Computed values

According to transition-state theory on r2SCAN+rVV10, the reaction Mo(NtBu)2(NMe2)* + H2 → MoH(NtBu)(NHtBu)(NMe2)* on amorphous HfO₂ slab with a surface OH density of 6.7 nm⁻² after a single ligand exchange between (NtBu)2(NMe2)2Mo and O-H* giving O-Mo(NtBu)2(NMe2)* and Me2NH (A = 2.39 nm², P = 10 Pa) (remark: not checked against measurements; one patch of a glass that a learned potential made; other bonds change too; the product can fall back, so it assumes a further step that takes 1 s; the reference surface relaxed to a lower form; with estimated vibrations) has a common logarithm of the net per-site reaction rate in s⁻¹ at 150 °C, competition from other reactions ignored of -12.8, a common logarithm of the net per-site reaction rate in s⁻¹ at 250 °C, competition from other reactions ignored of -12.3, a common logarithm of the net per-site reaction rate in s⁻¹ at 350 °C, competition from other reactions ignored of -12.2 and a common logarithm of the net per-site reaction rate in s⁻¹ at 450 °C, competition from other reactions ignored of -12.1.
According to transition-state theory on rev-vdW-DF2//r2SCAN+rVV10, the reaction [C6H15O3Si]* + HfCp2Me2 → Me* + [C6H15O3Si]Hf(C5H5)2Me* (HfCp2Me2 = bis(cyclopentadienyl)dimethylhafnium) at a full inhibitor layer of trimethoxy(propyl)silane (bound by Si(nPr)(OMe)3 → SiC6H15O3* + ½ H2; 1.9 per nm²) on pristine Ru(0001) (A = 1.57 nm², P = 10 Pa) (remark: not checked against measurements; an unconfirmed saddle; the product can fall back, so it assumes a further step that takes 1 s; with estimated vibrations) has a common logarithm of the net per-site reaction rate in s⁻¹ at 150 °C, competition from other reactions ignored of -12.2, a common logarithm of the net per-site reaction rate in s⁻¹ at 250 °C, competition from other reactions ignored of -12.5 and a common logarithm of the net per-site reaction rate in s⁻¹ at 350 °C, competition from other reactions ignored of -12.8.
At the transition-state theory on r2SCAN+rVV10 level, the reaction Mo(cht)(CO)3 → C10H7MoO3* + H* (by C-H scission, on the surface's metal atoms; Mo(cht)(CO)3 = tricarbonyl(cycloheptatriene)molybdenum) at a full inhibitor layer of ethanol (bound by EtOH → C2H5O* + ½ H2; 6.7 per nm²) on TiN(100) (clean surface) (A = 1.78 nm², P = 10 Pa) (remark: not checked against measurements; from a constrained structure, not a true saddle; its electronic state is in doubt; other bonds change too; the final products' energy is unknown; with estimated vibrations) shows a common logarithm of the net per-site reaction rate in s⁻¹ at 150 °C, competition from other reactions ignored of -31.8, a common logarithm of the net per-site reaction rate in s⁻¹ at 250 °C, competition from other reactions ignored of -26.3 and a common logarithm of the net per-site reaction rate in s⁻¹ at 350 °C, competition from other reactions ignored of -22.6.
At the transition-state theory on optB88-vdW//r2SCAN+rVV10 level, the reaction [C8H18O3P]* + Ru(tmm)(CO)3 → [C8H18O3P]Ru(tmm)(CO)2* + CO (Ru(tmm)(CO)3 = tricarbonyl(trimethylenemethane)ruthenium) at a full inhibitor layer of octylphosphonic acid (bound by OctPO3H2 → PC8H18O3* + ½ H2; 5.4 per nm²), less one molecule per cell, on pristine Cu(111) (A = 1.48 nm², P = 10 Pa) (remark: not checked against measurements; from a constrained structure, not a true saddle; its electronic state is in doubt; the final products' energy is unknown; the reference layer relaxed to a lower form; with estimated vibrations) shows a common logarithm of the net per-site reaction rate in s⁻¹ at 150 °C, competition from other reactions ignored of -44.4, a common logarithm of the net per-site reaction rate in s⁻¹ at 250 °C, competition from other reactions ignored of -36.1 and a common logarithm of the net per-site reaction rate in s⁻¹ at 350 °C, competition from other reactions ignored of -30.5.
At the transition-state theory on rev-vdW-DF2//r2SCAN+rVV10 level, the reaction MoCl5 → MoCl4* + Cl* (opening one of the surface's Si-O bonds) on low-cristobalite SiO₂(101) carrying 4.9 surface-bound OCH₃ species per nm² (A = 1.63 nm², P = 10 Pa) (remark: this method missed its lab check on sticking probabilities; a lower path may exist; the product can fall back, so it assumes a further step that takes 1 s; with estimated vibrations) shows a common logarithm of the net per-site reaction rate in s⁻¹ at 150 °C, competition from other reactions ignored of -30.9, a common logarithm of the net per-site reaction rate in s⁻¹ at 250 °C, competition from other reactions ignored of -27.7, a common logarithm of the net per-site reaction rate in s⁻¹ at 350 °C, competition from other reactions ignored of -25.7 and a common logarithm of the net per-site reaction rate in s⁻¹ at 450 °C, competition from other reactions ignored of -24.2.
At the transition-state theory on r2SCAN+rVV10 level, the reaction [C6H5N]H* + Mo(NMe2)4 → [C6H5N]Mo(NMe2)3* + HNMe2 (Mo(NMe2)4 = tetrakis(dimethylamido)molybdenum) at a full inhibitor layer of aniline (bound by aniline → C6H6N* + ½ H2; 2.7 per nm²) on bare W(110) (1.48 nm² cell, gas at 10 Pa) (remark: not checked against measurements; with estimated vibrations) shows a common logarithm of the net per-site reaction rate in s⁻¹ at 150 °C, competition from other reactions ignored of -12.2, a common logarithm of the net per-site reaction rate in s⁻¹ at 250 °C, competition from other reactions ignored of -11.1 and a common logarithm of the net per-site reaction rate in s⁻¹ at 350 °C, competition from other reactions ignored of -10.3.